Computed values

* tetragonal HgNi$_{2}$Sc$_{3}$ (P4/mmm): HSEsol DOS within ~0.2 eV of E$_{F}$ 0.512 states/eV per atom
* rhombohedral Al$_{2}$Co$_{4}$NiCr (R$\bar{3}$m): HSE12 DOS within ~0.2 eV of E$_{F}$ 0.286 states/eV per atom, electron spin polarization in an energy window around E$_{F}$ -9.96 %, max. atomic spin moment m$_{s}$ 2.499 μB
* Rh2AuGe (Fm-3m): DFT (LDA) DOS within ~0.2 eV of E$_{F}$ 0.637 states/eV per atom, ⟨v$_{F}$⟩ 3.767 10⁵ m/s
* tetragonal Ga$_{2}$Co$_{4}$VMg (P4/mmm): DFT-PBEsol DOS within ~0.2 eV of E$_{F}$ 0.795 states/eV per atom, electron spin polarization in an energy window around E$_{F}$ 47.00 %, max. atomic spin moment m$_{s}$ 0.269 μB